First-principles data

We ran PBE on TaCrC₂ [P-6m2] and found that its average volume per atom is 11.7 Å³ per atom.
When a (100)-oriented surface of silica [I4₁/amd] (5.3 Å slab) is calculated with PBE0@PBE, the calculated E_gap is 6.61 eV. As measured, bulk SiO2 (amorphous, fused silica) has a band gap of 9.0 eV (298 K).
We ran PBEsol on a (010)-oriented surface of CoNiB [Ima2] (7.4 Å slab) and found that its surface formation energy is 3.24 J/m².
When a (100)-oriented surface of Rh2O3(II)-type alumina (14.2 Å slab) is calculated with PBE, the surface formation energy is 1.29 J/m². Experimentally, Al2O3 (phase not stated) has a mean surface energy of 0.905 J/m² (polycrystal).
When HfZrTiN₃ [P3m1] is calculated with r2SCAN, the average volume per atom is 11.1 Å³ per atom.
When Bi₄Te₃Se₃ [R-3m] is calculated with LDA (VWN) (remark: doubtful: it includes the strain energy of another functional's geometry), the mixing energy relative to Bi₂Te₃ and Bi₂Se₃ in the R-3m structure is 8.920 meV/atom.
We ran LDA on the (11-20) surface of In2CTe [R3m] (5.9 Å film) and found that its valence band maximum below the vacuum level is 4.86 eV.
When a (001)-oriented surface of chromium monosilicide [P2₁3] (6.8 Å slab) is calculated with SevenNet-0 (machine-learned potential), the surface formation energy is 1.89 J/m².
When a neutral Bi vacancy in zinc-blende GaBi [F-43m] (32-atom cell) is calculated with AM05, the density of states within about 0.4 eV of the Fermi energy is 0.377 states/eV per atom.
When CoNiSi₂ [Pmc2₁] is calculated with r2SCAN, the density of states within about 0.4 eV of the Fermi energy is 0.301 states/eV per atom.
When a neutral Cl-on-N antisite in rhenium nitride tetrachloride [I4] (supercell size: 24 atoms) is calculated with PBEsol (remark: doubtful: the moment doesn't fit the electron count, so bands are partly filled on this k-mesh), the cell spin magnetic moment is 1.706 Bohr magnetons and the highest spin moment of any atom is 0.247 Bohr magnetons.
When W₂MoGeSi₅ [Fmm2] is calculated with PBEsol, the density of states within about 0.4 eV of the Fermi energy is 0.135 states/eV per atom.
We ran PBE+D3(BJ) on a sheet of BiSbSTe₂ [R3m] (1 monolayer) (remark: doubtful) and found that its valence band maximum below the vacuum level is 5.11 eV.
When a (110)-oriented surface of germanium (slab thickness 4.0 Å, H-passivated) is calculated with PBE, the E_vac − E_CBM is 3.15 eV.
We ran PBE on the neutral Ti self-interstitial in TiSn₃S₈ [R-3m] (24-atom cell, chemical potentials of the pure elements) and found that its E_form is -2.41 eV.
We ran MS2 on a sheet of gallium(II) sulfide [P6₃mc] (2-layer-thick film) and found that its E_vac − E_CBM is 3.77 eV.
We ran HSE06@PBE on a neutral Mg-on-Zn antisite in ZnMgSeTe [P3m1] (supercell size: 36 atoms) and found that its calculated widest DOS gap near the Fermi level E_F is 1.399 eV and its calculated energy gap between occupied and unoccupied states is 1.399 eV.
When bcc iron [Im-3m] is calculated with PBE, the magnetic moment per atom is 2.10 μB per atom. In experiments on it, the saturation moment per atom is 2.219 μB (0 K).
We ran vdW-DF-cx on La incorporated on the Zr sublattice in Zr₂TiSe₆ [C2/m] (1 out of 6) (remark: doubtful: it includes the strain energy of another functional's geometry) and found that its energy of substitution is 0.43 eV.
When a neutral vacant Ga site (site 1 of 2) in ScGa₂Al₃N₆ [Cm] (supercell size: 36 atoms) is calculated with PBEsol, the cell spin magnetic moment is 3 Bohr magnetons and the highest spin moment of any atom is 0.452 Bohr magnetons.
When ZrWN2O2 [Pc] is calculated with PBE, the enthalpy of formation is -1.70 eV/atom.
When a (100)-oriented surface of GeSiO₄ [Pmn2₁] (8.4 Å slab) is calculated with PBEsol, the surface formation energy is 2.26 J/m².
We ran PET-OMat-S+D3(BJ) (machine-learned potential) on Cd₃HgS₃Se [P3m1] and found that its G_VRH is 14.77 GPa, its polycrystalline Young's modulus (Hill) is 40.67 GPa, its C11 is 75.26 GPa, its C12 is 47.53 GPa, its C13 is 40.64 GPa and its C33 is 86.95 GPa.
When Zr₄PtPd₃SiGe₃ [Pm] is calculated with PET-OMat-S (machine-learned potential), the enthalpy of formation is -0.96 eV/atom.
We ran r2SCAN on Sr2N [R-3m] and found that its density of states within about 0.2 eV of the Fermi energy is 0.293 states/eV per atom and its mean Fermi speed is 5.061 10⁵ m/s.
We ran LAK on Bi incorporated on the Si sublattice (site 2 of 2) in Ge₃Si₃N₈ [C2] (1 out of 6) and found that its cell spin magnetic moment is 1 Bohr magnetons and its highest spin moment of any atom is 0.206 Bohr magnetons.
When CrAlB₃ [Cm] is calculated with PBE (remark: doubtful), the density of states within about 0.2 eV of the Fermi energy is 0.166 states/eV per atom.
We ran r²SCAN+rVV10 on Ge incorporated on the Ga sublattice in InGaSe₂ [P-6m2] (doped with 25% germanium) and found that its calculated energy gap between occupied and unoccupied states is 0.000 eV.
We ran r2SCAN on the (111) surface of Au3Cu [Pm-3m] (4.6 Å film) (remark: doubtful) and found that its density of states within about 0.2 eV of the Fermi energy is 0.297 states/eV per atom.
When Hf₂CuAl₃ [Cm] is calculated with PBEsol, the min. internuclear distance is 2.427 Å.
When indium [I4/mmm] is calculated with rev-vdW-DF2, the density of states within about 0.2 eV of the Fermi energy is 0.457 states/eV per atom and the mean Fermi speed is 14.39 10⁵ m/s.
When a (11-20)-oriented surface of titanium monosulfide [P-6m2] (9.8 Å slab) is calculated with BLYP (remark: doubtful: it includes the strain energy of another functional's geometry), the surface formation energy is 1.19 J/m².